Simulation summary

| Formula | Symmetry | System | Theory | Remark | Result | experimental value |
|---|---|---|---|---|---|---|
| rhombohedral Zn<sub>2</sub>P<sub>2</sub>Se<sub>6</sub> | R-3 | - | HSE06 hybrid DFT | - | mean atomic volume 25.8 Å³ per atom | - |
| triclinic MnCd<sub>5</sub>In | P1 | (111)-oriented surface | r2SCAN meta-GGA | - | γ<sub>surf</sub> 0.47 J/m² | - |
| rhombohedral Mg<sub>3</sub>Ga<sub>3</sub>N<sub>5</sub> | R3m | (11-20)-oriented surface | r2SCAN meta-GGA | - | γ<sub>surf</sub> 1.66 J/m² | - |
| trigonal Mn<sub>2</sub>FeRh<sub>3</sub> | P-3m1 | neutral iron vacancy (V<sub>Fe</sub>) | r2SCAN meta-GGA | - | net moment change per monovacancy (ΔM<sub>vac</sub>) -6.07 μB | - |
| KEr2CuS4 | Cmcm | (130) surface | r2SCAN meta-GGA | 4f levels left out | ionization potential (IP) 4.50 eV | - |
| kesterite Cu<sub>2</sub>ZnGeSe<sub>4</sub> | - | - | r2SCAN+rVV10 | - | formation energy from the elements -0.42 eV atom⁻¹ | - |
| CoTe3 | P-31m | (11-20) surface, no spin | r2SCAN+rVV10 | - | γ<sub>surf</sub> 0.57 J/m² | - |
| monoclinic CoRuP<sub>2</sub> | P2<sub>1</sub>/m | - | r2SCAN meta-GGA | - | formation energy from the elements -0.56 eV atom⁻¹ | - |
| AcSe2 | P21/c | (11-2) surface | r2SCAN+rVV10 | - | γ<sub>surf</sub> 0.76 J/m² | - |
| cubic Cu<sub>6</sub>CdAl<sub>8</sub>ThO<sub>24</sub> | Pm-3 | - | HSE06 hybrid DFT | - | computed band gap E<sub>g</sub> 2.72 eV | - |
| cubic TlPaO<sub>3</sub> | Fd-3m | - | r2SCAN meta-GGA | - | formation energy from the elements -2.92 eV atom⁻¹ | - |
| MgCu4Sn-type PrMgNi<sub>4</sub> | - | - | r2SCAN meta-GGA | - | lowest antisite pair formation energy 0.85 eV | - |
| Ca2AlZr3N4 | P63/mmc | - | r2SCAN meta-GGA | - | formation energy from the elements -1.46 eV atom⁻¹ | - |
| Al3W4N8 | P63/mmc | dilute O solute | r2SCAN meta-GGA | - | solution energy of O on the N site -1.97 eV; E<sub>sol</sub>(O_N) at the solubility limit 1.96 eV; relaxation volume of O on the N site 1.6 Å3 | - |
| MgPtAl2O6 | P-1 | - | r2SCAN meta-GGA | - | computed smallest direct band-gap energy E<sub>g</sub>,dir 2.58 eV | - |
| tetragonal HfPt<sub>5</sub>In | P4/mmm | - | DFT-LDA | - | magnetization M 0.00 μB per atom | - |
| rhombohedral Mo<sub>2</sub>GeCAs | R3m | - | r2SCAN meta-GGA | - | magnetization M 0.00 μB per atom | - |
| cubic Nb<sub>16</sub>Co<sub>16</sub>AlGe<sub>12</sub>Si<sub>3</sub> | I-43m | (100)-oriented surface, no spin | r2SCAN meta-GGA | - | γ<sub>surf</sub> 2.67 J/m² | - |
| tetragonal YAgTe<sub>2</sub> | P-42<sub>1</sub>m | - | r2SCAN+rVV10 | - | magnetization M 0.00 μB per atom | - |
| monoclinic Ti<sub>6</sub>GaC<sub>5</sub>Sb | P2<sub>1</sub>/m | - | r2SCAN meta-GGA | - | bulk modulus B<sub>0</sub> 187 GPa | - |
| LiAlC | P63mc | (10-10) surface | r2SCAN meta-GGA | - | γ<sub>surf</sub> 1.04 J/m² | - |
| rhombohedral NaDyTe<sub>2</sub> | R-3m | - | r2SCAN+rVV10 | - | shear modulus μ 23 GPa; Young's modulus 56 GPa | - |
| triclinic Ag<sub>15</sub>InAl<sub>16</sub>Te<sub>8</sub>S<sub>24</sub> | P1 | - | HSEsol | - | magnetization M 0.00 μB per atom | - |
| monoclinic GaTi<sub>3</sub>O<sub>8</sub> | C2/m | - | r2SCAN+U | - | shear modulus μ 99 GPa; Young's modulus 258 GPa | - |
| KAg23Ni7AuF48 | P-1 | - | r2SCAN+U | the magnetic order is undecided | magnetization M 0.09 μB per atom | - |
| orthorhombic Be<sub>4</sub>BCl<sub>3</sub>F<sub>8</sub> | Amm2 | (102)-oriented surface | r2SCAN meta-GGA | - | γ<sub>surf</sub> 0.42 J/m² | - |
| silica sodalite (SiO<sub>2</sub>) | Im-3m | (111)-oriented surface | r2SCAN meta-GGA | may be polar | γ<sub>surf</sub> 2.24 J/m² | SiO2 (phase not stated): mean surface energy 0.287 J/m² (surface free energy in vacuo) |
| Co4(TeO6)(TeO3)2 | P-1 | - | r2SCAN+U+rVV10 | - | mass density 5.73 g/cm^3; decomposition energy ΔE<sub>d</sub> (compound minus competing phases) 125 meV/atom | - |
| tetragonal Ta<sub>4</sub>MoFe | P4/mmm | (103)-oriented surface | r2SCAN meta-GGA | - | E<sub>vac</sub> − E<sub>F</sub> 4.69 eV | - |
| Sb2Si2O7 | C2/m | - | r2SCAN meta-GGA | - | acceptor ionisation energy in the hydrogen-like model 141.6 meV; orbit radius of an acceptor-bound hole in the hydrogenic model 3.6 Å; shallow-donor binding energy in the hydrogenic effective-mass approximation 79.4 meV; effective donor Bohr radius a<sub>D</sub> 6.1 Å; static dielectric constant for point-charge screening 15.4 | - |
| Li3Ba4ZrSi4 | P-42m | - | r2SCAN+rVV10 | - | mass density 3.85 g/cm^3; decomposition energy ΔE<sub>d</sub> (compound minus competing phases) 71 meV/atom; energy of cohesion 3.69 eV atom⁻¹; DOS at E<sub>F</sub> 0.62 per eV per atom | - |
| tetragonal ScTiSb | P4/nmm | - | r2SCAN meta-GGA | - | magnetization M 0.00 μB per atom | - |